Calculated properties

Q: What does r²SCAN+U and HSE06 give for Fe2OF3 in Amm2 (remark: signs depend on the cell's orientation)?
A: The piezoelectric stress constant (e$_{15}$) is -0.75 C m⁻², the piezoelectric stress constant (e$_{24}$) is -0.02 C m⁻², the piezoelectric stress constant (e$_{31}$) is -0.52 C m⁻², the piezoelectric stress constant (e$_{32}$) is 0.10 C m⁻² and the piezoelectric stress constant (e$_{33}$) is 0.18 C m⁻².

Task: estimate the DFT-r2SCAN result for In$_2$ScBiO$_6$ in R3, #146 (remark: signs depend on the cell's orientation).
Answer: piezoelectric stress constant (e$_{11}$) -0.22 C m⁻², piezoelectric stress constant (e$_{14}$) -0.30 C m⁻², piezoelectric stress constant (e$_{15}$) 0.24 C m⁻², piezoelectric stress constant (e$_{22}$) -0.16 C m⁻², piezoelectric stress constant (e$_{31}$) -1.01 C m⁻² and piezoelectric stress constant (e$_{33}$) 0.27 C m⁻²

Task: estimate the r²SCAN+rVV10 and r²SCAN result for MgCaBaAsP in Cmc2$_1$, #36 (remark: signs depend on the cell's orientation).
Answer: piezoelectric stress constant (e$_{15}$) 0.06 C m⁻², piezoelectric stress constant (e$_{24}$) 0.24 C m⁻², piezoelectric stress constant (e$_{31}$) -0.13 C m⁻², piezoelectric stress constant (e$_{32}$) 0.65 C m⁻² and piezoelectric stress constant (e$_{33}$) -0.74 C m⁻²

Q: What does r²SCAN+rVV10 and r²SCAN give for K3SbTe3 in P213 (remark: signs depend on the cell's orientation)?
A: The piezoelectric stress constant (e$_{14}$) is -0.01 C m⁻².

Q: What does r²SCAN+U and HSE06 give for V$_6$O$_7$F$_5$ in P1, #1 (remark: signs depend on the cell's orientation)?
A: The piezoelectric stress constant (e$_{21}$) is -0.06 C m⁻², the piezoelectric stress constant (e$_{22}$) is -0.06 C m⁻², the piezoelectric stress constant (e$_{23}$) is 0.02 C m⁻², the piezoelectric stress constant (e$_{24}$) is -0.06 C m⁻², the piezoelectric stress constant (e$_{25}$) is 0.12 C m⁻² and the piezoelectric stress constant (e$_{26}$) is 0.06 C m⁻².

Q: What does DFT-r2SCAN give for Ba$_2$KP$_5$O$_{15}$ in Pc, #7 (remark: signs depend on the cell's orientation)?
A: The piezoelectric stress constant (e$_{11}$) is -0.03 C m⁻², the piezoelectric stress constant (e$_{12}$) is -0.30 C m⁻², the piezoelectric stress constant (e$_{13}$) is 0.20 C m⁻², the piezoelectric stress constant (e$_{15}$) is 0.03 C m⁻², the piezoelectric stress constant (e$_{24}$) is 0.01 C m⁻² and the piezoelectric stress constant (e$_{26}$) is -0.05 C m⁻².

Task: estimate the DFT-r2SCAN result for SnSbF5 in Cc (remark: signs depend on the cell's orientation).
Answer: piezoelectric stress constant (e$_{31}$) 1.21 C m⁻², piezoelectric stress constant (e$_{32}$) -0.39 C m⁻², piezoelectric stress constant (e$_{33}$) 0.02 C m⁻² and piezoelectric stress constant (e$_{35}$) 0.96 C m⁻²

Q: What does r²SCAN+rVV10 and PBEsol+U give for In$_4$MnZnS$_8$ in Cm, #8 (remark: signs depend on the cell's orientation)?
A: The piezoelectric stress constant (e$_{31}$) is -0.03 C m⁻², the piezoelectric stress constant (e$_{32}$) is -0.05 C m⁻², the piezoelectric stress constant (e$_{33}$) is 0.04 C m⁻² and the piezoelectric stress constant (e$_{35}$) is 0.01 C m⁻².